Sr3CaSnO6 [R-3c], ion: H, by: interstitial, directions: 1 by r2SCAN (on a learned potential's structures, which DFT didn't relax again where its forces were small, with any size correction from that potential's own relaxations) → activation energy for interstitial hydrogen hopping 0.43 eV
hexagonal perovskite Ba5Ta4O15 by r2SCAN (on a learned potential's structures, which DFT didn't relax again where its forces were small, with any size correction from that potential's own relaxations) → activation energy for interstitial hydrogen hopping 0.55 eV